Calculated properties

bare Ru(0001) versus α-cristobalite SiO2(101) with 4.9 Si-H per nm², initial uptake of (1-ethyl-1,4-cyclohexadiene)(ethylbenzene)ruthenium with no inhibitor, gas-phase precursor at a pressure of 10 Pa by transition-state theory on optB88-vdW//r2SCAN+rVV10 (no better than guessing on published processes) (remark: r2SCAN+rVV10 missed its lab check on sticking probabilities; first steps on ideal surfaces, not a film's selectivity; this approach missed its lab check on selectivity; uptake on H-terminated cristobalite is rough; uptake on Ru(0001) may be too high) -> log10 of the uptake rate on Ru(0001) over that on H-terminated cristobalite (150 °C) 13.2, log10 of the uptake rate on Ru(0001) over that on H-terminated cristobalite (250 °C) 11.5, log10 of the uptake rate on Ru(0001) over that on H-terminated cristobalite (350 °C) 10.4